Computed values

1. tetragonal Ga2SnTe (I-42d, No. 122), (110) slab, d_slab = 8.7 Å: DFT (PBEsol) conduction band minimum below the vacuum level 4.02 eV
2. orthorhombic BaZnO2 (Pna2_1, No. 33), (100) slab, d_slab = 9.5 Å: GAM conduction band minimum below the vacuum level 1.18 eV
3. rhombohedral In5NAs3Sb (R3m, No. 160), (11-20) slab, d_slab = 4.2 Å: HSE06 hybrid DFT conduction band minimum below the vacuum level 3.51 eV
4. monoclinic YGaI4 (C2/m, No. 12), sheet, 2-layer-thick film: HSE06 hybrid DFT conduction band minimum below the vacuum level 3.67 eV
5. orthorhombic SrSeO4 (Cmcm, No. 63), (001) slab, d_slab = 11.3 Å: r2SCAN+D3(BJ)-ATM conduction band minimum below the vacuum level 2.94 eV
6. InBr3 (C2/m), sheet, 1 layer: PBEsol+D3(BJ) conduction band minimum below the vacuum level 4.29 eV
7. La2PbI2 (P-3m1), sheet, 1 layer: r2SCAN+D3(BJ) conduction band minimum below the vacuum level 4.00 eV
8. monoclinic Nb2Te3 (C2/m, No. 12), (010) slab, d_slab = 3.6 Å: DFT (PBEsol) conduction band minimum below the vacuum level 4.50 eV
9. CsCoF3 (P63/mmc), (11-20) surface, 12.5 Å film: HSE06 hybrid DFT (remark: doubtful: the run may have ended in a false, metastable or unconverged electronic or spin state) conduction band minimum below the vacuum level 1.67 eV
10. trigonal ordered In0.5Al0.5P0.5Sb0.5 (P3m1, No. 156), (11-20) slab, d_slab = 6.4 Å: r2SCAN meta-GGA conduction band minimum below the vacuum level 4.29 eV
11. tetragonal ordered Cs0.2Rb0.8Br (I4/mmm, No. 139), (110) slab, d_slab = 3.5 Å: DFT (PBEsol) conduction band minimum below the vacuum level 1.44 eV
12. monoclinic InGa5Te4S2 (Cm, No. 8), sheet, 3-layer-thick film: r2SCAN+D4 (remark: doubtful) conduction band minimum below the vacuum level 4.06 eV
13. monoclinic ordered InP0.5As0.5 (Cm, No. 8), (010) slab, d_slab = 10.6 Å: HSE06 hybrid DFT conduction band minimum below the vacuum level 3.91 eV
14. tetragonal GaSb (P4_2/mnm, No. 136), (001) slab, d_slab = 4.3 Å: HSE06 hybrid DFT conduction band minimum below the vacuum level 3.72 eV [experimental value: GaSb (F-43m): electron affinity = 4.08 eV]
15. monoclinic V2O5 (P2_1/c, No. 14), sheet, 1L: rVV10 conduction band minimum below the vacuum level 6.56 eV [experimental value: V2O5 (Pmmn): electron affinity = 6.46 eV]
16. BiCoO3 (Pnma), (100) surface, 10.9 Å film: HSE06 hybrid DFT conduction band minimum below the vacuum level 3.97 eV